DFT results

formula	space group	case	functional	remark	result
Ti2ZrGeO8	Cmm2	(010) face, slab thickness = 9.9 Å	rigid-ion Morse (force field)	-	γ_surf 1.9 J/m^2
ordered Zr0.5Ti0.5Se0.5Te1.5	Pm	Ti-site Al (Al_Ti), 1 in every 4 substituted	rVV10	-	near-Fermi-level density of states (DOS, window half-width ≈ 0.4 eV) 0.402 states/eV per atom
Au4Y2MgCa	R-3m	Ca-site Zr (Zr_Ca), 1 in every 4 substituted	HSE06	-	near-Fermi-level density of states (DOS, window half-width ≈ 0.4 eV) 0.437 states/eV per atom
CuK2O2	-	(110)-oriented slab, ~11 Å thick, indexed on the ordered crystal's axes, outermost Cu replaced by Co	PBEsol	-	spin polarization ratio near the Fermi energy -83.87 %; largest on-site spin moment 2.191 μ_B
PdPt7Ge3Si5	Pm	neutral vacant Si site (Va_Si) (site 4 of 5), 32-site supercell, all Δμ = 0 relative to the elemental phases	PET-OMAD-S (machine-learned potential)	-	formation energy E_f 1.6 eV
Co2NiGa3	P4/mmm	(110) surface, 7.9 Å film	r²SCAN	-	near-Fermi-level density of states (DOS, window half-width ≈ 0.2 eV) 0.420 states/eV per atom; spin polarization ratio near the Fermi energy -27.71 %; largest on-site spin moment 1.242 μ_B
V2PdTe6	C2/m	atomically thin sheet, 1 monolayer	LDA	-	calculated band-gap energy 0.0 eV
GaInNAs	Pmc21	(110) face, slab thickness = 16.4 Å	HISS+SOC	-	calculated minimum vertical band gap 1.341 eV
1T-SnS2	-	Sn-site Co (Co_Sn), 1 in every 9 substituted	r²SCAN	doubtful: it includes the strain energy of another functional's geometry	substitution energy E_sub 1.3 eV
BiAgPd3Ni3	Amm2	-	HSE06	-	magnetic moment 0.4 μB/atom
Mo2VCsO8	-	(10-10)-oriented slab, approximately 15 Å thick	r²SCAN	-	magnetic moment 0.2 μB/atom
La3CSb	Pm-3m	-	r²SCAN	-	V/N 28 Å³/atom